Simulation summary

Crystal	Symmetry	Case	Theory	Result
Al$_3$SiCP$_2$N	Pm, monoclinic	-	RPA@r²SCAN	heat of formation -0.7 eV atom⁻¹
Mg3BN3	P4/mmm	+1% biaxial strain in the (001) plane	hybrid DFT (HSE06)	calculated E$_g$ (direct) 1.464 eV; median energy of optical transitions 9.009 eV; elastic strain energy 1.757 meV atom⁻¹; mean biaxial stress (tension positive) 2.817 GPa